Calculated properties

Task: estimate the MEAM (force field) result for the (110) surface of Co2Pd (I4/mmm) (5.5 Å film).
Answer: surface energy 2.18 J/m²

Q: What does DFT (PBE) give for the (001) facet of eta-diiron carbide (7.0 Å thick film) (remark: doubtful: it includes the strain energy of another functional's geometry)?
A: The surface energy is 2.66 J/m².

Task: estimate the PET-OMat-S (machine-learned potential) result for the (11-20) facet of PdNiIn3 (P3m1, #156) (4.4 Å thick film).
Answer: surface energy 0.76 J/m²

Task: estimate the DFT-LDA result for the (11-20) facet of lithium zinc antimonide (LiZnSb) (P63mc, #186) (4.3 Å thick film).
Answer: surface energy 0.66 J/m²

Q: What does DFT (PBEsol) give for the (100) facet of Ag3Cd (Pnnm, #58) (5.0 Å thick film)?
A: The surface energy is 0.93 J/m².

Q: What does r2SCAN meta-GGA give for the (010) facet of GdYGe2 (Amm2, #38) (4.3 Å thick film)?
A: The surface energy is 1.69 J/m².

As measured, Si3N4 (phase not stated) has a mean surface energy of 1.8 J/m² (powder, clean, not oxidised).
Q: What does SevenNet-l3i5 (machine-learned potential) give for the (0001) facet of beta-silicon nitride (5.8 Å thick film)?
A: The surface energy is 2.62 J/m².

Task: estimate the DFT (PBEsol) result for the (0001) surface of ilmenite-type MgSnO3 (R-3) (18.8 Å film).
Answer: surface energy 0.97 J/m²

Measurements on Al2O3 (phase not stated) find a mean surface energy of 0.905 J/m² (polycrystal).
Task: estimate the PBE+D4 result for the (001) surface of θ-Al2O3 (C2/m) (10.9 Å film) (remark: doubtful: it includes the strain energy of another functional's geometry).
Answer: surface energy 1.82 J/m²

Task: estimate the DFT-LDA result for the (001) surface of LuN (Fm-3m) (11.8 Å film) (remark: doubtful: it includes the strain energy of another functional's geometry).
Answer: surface energy 1.47 J/m²

Task: estimate the MACE-MPA-0 (machine-learned potential) result for the (010) facet of TiNiGe2 (Pmn21, #31) (11.5 Å thick film).
Answer: surface energy 1.12 J/m²

Task: estimate the DFT (PBEsol) result for the (110) facet of AlCu (P4/mmm, #123) (11.8 Å thick film).
Answer: surface energy 1.26 J/m²

Task: estimate the r2SCAN meta-GGA result for the (11-20) surface of TaSi3C4 (P3m1) (4.7 Å film) (remark: doubtful: it includes the strain energy of another functional's geometry).
Answer: surface energy 2.41 J/m²

Q: What does TPSS give for the (001) surface of MgTe (Fm-3m) (17.9 Å film) (remark: doubtful: it includes the strain energy of another functional's geometry)?
A: The surface energy is 0.26 J/m².

Q: What does MACE-MPA-0 (machine-learned potential) give for the (010) facet of InGa5P6 (Cm, #8) (5.8 Å thick film)?
A: The surface energy is 0.69 J/m².

Q: What does r2SCAN meta-GGA give for the (110) surface of CoCuAl (I4mm) (8.0 Å film) (remark: doubtful: it includes the strain energy of another functional's geometry)?
A: The surface energy is 2.02 J/m².

Task: estimate the DFT (PBEsol) result for the (100) facet of Fe2Ni (C2/m, #12) (18.4 Å thick film).
Answer: surface energy 2.45 J/m²

Q: What does DFT (PBEsol) give for the (100) facet of GaAl2Sb3 (Imm2, #44) (4.4 Å thick film)?
A: The surface energy is 0.52 J/m².

Q: What does MACE-MPA-0 (machine-learned potential) give for the (001) surface of rock-salt AgCl (Fm-3m) (16.6 Å film)?
A: The surface energy is 0.14 J/m².

Task: estimate the PBE+D3(BJ) result for the (100) facet of LiBeP (P4/nmm, #129) (5.4 Å thick film) (remark: doubtful: it includes the strain energy of another functional's geometry).
Answer: surface energy 1.18 J/m²

Q: What does DFT (PBE) give for the (001) facet of Ta2NbGe6 (C222, #21) (20.5 Å thick film)?
A: The surface energy is 1.72 J/m².

Task: estimate the DFT (PBEsol) result for the (010) facet of ordered Sn0.2Ge0.8Se0.4Te0.6 (Cm, #8) (8.2 Å thick film).
Answer: surface energy 0.32 J/m²

Q: What does r2SCAN+D4 give for the (010) surface of In4AlP3Sb2 (R3m) (6.4 Å film) (remark: doubtful: it includes the strain energy of another functional's geometry)?
A: The surface energy is 0.70 J/m².

Task: estimate the PET-OMat-S (machine-learned potential) result for the (11-20) surface of KTlBr2 (P-3m1) (6.8 Å film).
Answer: surface energy 0.16 J/m²